crystal	symmetry	method	shear modulus [GPa]	Young's modulus [GPa]
RbNaCdTe₂	#36	r²SCAN+rVV10	12	31
ScPt₅Pb₂	#139	r²SCAN	27	71
tetrasodium silicate	#114	r²SCAN	22	56
Mo23Rh4Al3	P4/mmm	r²SCAN	113	295
Ba₅Mo₄O₁₆(AsO₄)	#2	r²SCAN+U	25	65
Ta₂V₄O₁₃	#12	r²SCAN	64	169
dysprosium diselenide	#129	r²SCAN	40	104
AlZr₃GeSiSe₃	#6	r²SCAN	78	189